Calculations on MoF6 adsorbed on a full inhibitor layer of pyridine (bound by pyridine → C5H4N* + ½ H2; 4.5 per nm²), less one molecule per cell, on bare TiN(100) (1.78 nm² cell) with transition-state theory on r2SCAN+rVV10 (remark: not checked against measurements; it binds more strongly between the inhibitors; its electronic state is in doubt; the adsorbed precursor is ionized, so this holds only at about one per cell; with estimated vibrations) yield a log10 of the frequency factor for molecular desorption in s⁻¹ at 400 °C of 15.3.